Computed values

| crystal | space group | case | functional | remark | result |
|---|---|---|---|---|---|
| SrMnCl4 | #10 | - | r²SCAN+rVV10 | - | calculated band gap 3.31 eV |
| LuAgS2 | #109 | external pressure of 6 GPa | r2SCAN | - | electron effective mass 0.58 m0 |
| FeNi4Cu3 | #123 | - | PBEsol | - | density of states within about 0.2 eV of the Fermi energy 0.968 states/eV per atom; spin polarization P close to the Fermi level -30.59 %; maximum atom-resolved spin moment 2.531 Bohr magnetons |
| Co5Al4Ge | #123 | - | PBEsol | - | density of states within about 0.2 eV of the Fermi energy 0.495 states/eV per atom; maximum atom-resolved spin moment 0.548 Bohr magnetons |
| Mn2Ga2Si | #164 | under biaxial strain of -1% in the (0001) plane | LDA | - | density of states within about 0.2 eV of the Fermi energy 0.773 states/eV per atom; spin polarization P close to the Fermi level -2.92 %; maximum atom-resolved spin moment 1.356 Bohr magnetons; magnetocrystalline anisotropy energy (positive for an easy axis) 0.095 meV per atom; MAE density (easy axis if positive) 1.158 MJ/m³; atomic orbital magnetic moment (most magnetic element) 0.029 Bohr magnetons |
| NbCu7 | #225 | under biaxial strain of +1.6% in the (001) plane | r2SCAN | doubtful | magnetization M 0.23 μ_B/atom |
| carbon dioxide | #62 | - | HSE06+D3 | - | calculated smallest direct gap 8.437 eV; harmonic average of the effective mass of holes over crystal directions 3.998 m0 |
| YNiGeSi | Cmcm | - | PET-OMat-S (machine-learned potential) | - | bulk modulus K 108 GPa |
| Fe8PtNi | #156 | - | rMS-RPBEl | - | density of states within about 0.2 eV of the Fermi energy 1.025 states/eV per atom; spin polarization P close to the Fermi level -68.85 %; maximum atom-resolved spin moment 2.864 Bohr magnetons |
| Ag2CdSnS2Se2 | #1 | - | PET-MAD-S 1.6 (machine-learned potential) | - | bulk modulus K 26 GPa |
| CuZnAlSe3 | Cm | - | SG4 | - | θ_D from elastic constants 279.1 K |
| Sc6WO12 | R-3 | - | HSE06 | - | calculated band gap 4.73 eV |